Simulation summary

Task: estimate the r2SCAN+rVV10 result for P6/mmm NbB2(10-11) on R-3 ZnGeO3(0001).
Answer: shortest distance across 2.09 Å and interface dipole 0.03 eV

Task: estimate the r2SCAN+rVV10 result for Ta-terminated tungsten carbide-type TaN (101̄1) with a Co (0001) overlayer.
Answer: spacing 2.20 Å

Q: What does r2SCAN with HSE06 band edges give for Pd5B2 on GaN(000-1) (remark: this method failed its lab check)?
A: The electron barrier is 0.40 eV and the hole barrier is 2.75 eV.

Task: estimate the r2SCAN+rVV10 result for B-terminated Ta₂B (001) with a TiAl (101) overlayer.
Answer: work of separation 4.44 J/m², work of adhesion (at most twice the metal's surface energy) 4.09 J/m², contact angle 0 degrees and spacing 1.54 Å

Task: estimate the r2SCAN+rVV10 with HSE06 band edges result for the single-layer WSi₂N₄/Cu₃Au (111) interface (remark: this method failed a lab check: a barrier's change between two contacts, against spectra).
Answer: electron barrier 1.368 eV and hole barrier 1.326 eV

Task: estimate the DFT-r2SCAN result for Sn in place of Ge or Si at the interface of Si0.75Ge0.25 on Si(001) (1.69×10¹⁴ per cm²) (remark: the alloy is an ordered stand-in).
Answer: segregation energy (from the interior of Si) -0.02 eV, segregation energy (from the interior of Si0.75Ge0.25) -0.01 eV, partition energy (inside Si0.75Ge0.25 less inside Si) -0.02 eV and shift of the band offsets (Si0.75Ge0.25 less Si) 0.00 eV

Task: estimate the r2SCAN+rVV10 result for rock salt-type TaN (110) with a TiN (001) overlayer.
Answer: spacing 2.03 Å

Q: What does r2SCAN+rVV10 give for β-W (111) on a trigonal SnS₂ (0001) substrate (remark: this method failed a lab check: work of separation)?
A: The work of separation is 3.97 J/m².

Q: What does r2SCAN+rVV10 with HSE06 band edges give for the L21 Co₂FeAl (100)/orthorhombic AlInN₂ (100) [wurtzite (11-20)] interface (remark: this method failed a lab check: a barrier's change between two metals on one substrate)?
A: The electron barrier is 0.32 eV and the hole barrier is 2.19 eV.

Task: estimate the DFT-r2SCAN result for Te substituting for Si at the Ti₅Si₃(0001)/Si(111) interface (1.95×10¹⁴ per cm²) (remark: another sort of site lies lower; the contact is strongly strained; a lone dopant may differ; an idealized interface; this method failed its lab check).
Answer: energy relative to the main interface site (in place of Si, in the interior of Ti5Si3) 0.70 eV

Task: estimate the DFT-r2SCAN result for crystalline AlMo on an a-ZrO₂ substrate, interfacial oxygen 2 nm⁻² (remark: a learned potential made the glass).
Answer: work function of the parted electrode 4.660 eV and unrelaxed work of separation 2.842 J/m²

Q: What does r2SCAN+rVV10 give for tetragonal TiSb₂ (110) on an α-Al (111) substrate?
A: The work of separation is 1.78 J/m², the shortest distance across is 2.71 Å and the contact potential is 0.50 eV.

Task: estimate the r2SCAN+rVV10 result for the tetragonal AlInP₂ (100) [zincblende (110)]/tetragonal ZnSnAs₂ (110) interface (remark: not checked against measurements).
Answer: valence offset (film less substrate) -0.79 eV and conduction offset (film less substrate) 0.74 eV

Task: estimate the r2SCAN with HSE06 band edges result for Ta3Sn on 6H-SiC(0001) (remark: this method failed its lab check).
Answer: electron barrier 0.70 eV and hole barrier 2.21 eV

Q: What does r2SCAN+rVV10 give for BaO-terminated BaZrO₃ (001) with a Nb (110) overlayer (remark: this method failed a lab check: a work of adhesion's change between two substrates)?
A: The work of separation is 1.01 J/m², the work of adhesion (at most twice the metal's surface energy) is 1.01 J/m² and the contact angle is 126 degrees.

Task: estimate the r2SCAN with HSE06 band edges result for the Ti₃SiC₂/CdS (101̄0) interface (remark: this method failed a lab check: a barrier's change between two contacts on one III–V crystal; this method failed a lab check: a barrier's change between two nitrides or other such compounds on Si or Ge).
Answer: electron barrier 0.04 eV and hole barrier 2.12 eV

Task: estimate the DFT-r2SCAN result for Ru₃Ti on an a-HfO₂ substrate (remark: a learned potential made the glass; this method failed a lab check: effective work function on HfO₂).
Answer: effective work function 4.098 eV

Task: estimate the r2SCAN with HSE06 band edges result for crystalline Hf₃NbN₄ on an a-ZrO₂ substrate (remark: a learned potential made the glass; doubtful).
Answer: hole barrier 4.301 eV

Task: estimate the r2SCAN+rVV10 result for fcc Co (110) on a cubic HfO₂ (110) substrate (remark: this method failed a lab check: work of separation).
Answer: work of separation 2.40 J/m²

Q: What does HSE06 + SOC give for MgSSe (62.5% Se)/ZnSeTe (81.25% Te), pseudomorphic on InP(110)?
A: The electron barrier from the first layer into the second is 0.198 eV, the hole barrier from the first layer into the second is -1.943 eV, the theoretical first layer's gap is 3.640 eV and the theoretical second layer's gap is 1.895 eV.

Task: estimate the r2SCAN with HSE06 band edges result for TaRu on AlN(000-1) (remark: this method failed its lab check).
Answer: electron barrier 2.36 eV and hole barrier 3.24 eV

Task: estimate the r2SCAN+rVV10 result for tetragonal Bi₂OS₂ (001) on a rhombohedral MgAl₂Se₄ (0001) substrate.
Answer: work of separation 0.25 J/m², shortest distance across 3.69 Å and interface dipole 0.13 eV

Q: What does r2SCAN+rVV10 with HSE06 band edges give for Immm Ti3B4(001) on C2/c ZrMo2O8(001) (remark: this method failed a lab check: a barrier's change between two metals on one substrate)?
A: The electron barrier is 0.48 eV and the hole barrier is 3.85 eV.

Task: estimate the r2SCAN+rVV10 result for fcc Ni (111) on an orthorhombic Rb₂P₃ (111) substrate (remark: this method failed a lab check: work of separation).
Answer: work of separation 1.47 J/m²